DFT results

Calculations on Ni2AgTe4 (space group Fd-3m) with PET-OMat-S (machine-learned potential) yield a V/N of 25 Å³/atom. With DFT-r2SCAN, we obtain for TaNbMoP3 (space group Amm2) (+1% uniaxial strain along [100]) a near-Fermi-level density of states (DOS, window half-width ≈ 0.4 eV) of 0.349 states/eV per atom, an elastic strain energy of 1.576 meV per atom and a σ (uniaxial, tension positive) of 3.184 GPa. Calculations on SnGeHfSiO8 (space group Imm2) with SevenNet-l3i5 (machine-learned potential) yield a shear modulus (VRH average) of 112.7 GPa, a modulus of elasticity (Hill average) of 288.4 GPa, an isotropic Poisson ratio (VRH) of 0.280, a longitudinal wave speed cL in a polycrystal of 7.366 km/s, a vt (polycrystal) of 4.074 km/s and a Debye temperature from elastic constants of 612.9 K. With PBE+D3(BJ), we obtain for Sb2SSeTe (space group R3m) (remark: doubtful) a mean high-frequency relative permittivity of 32.24 and a long-wavelength refractive index n∞ averaged over polarisation directions of 5.678.